Calculated properties

Within rev-vdW-DF2, monoclinic HfTa₂Se₆ (space group C2/m) is found to have a density of 8.25 g/cm³, an energy above competing phases of 31 meV/atom and a states at Fermi level of 0.53 per eV per atom.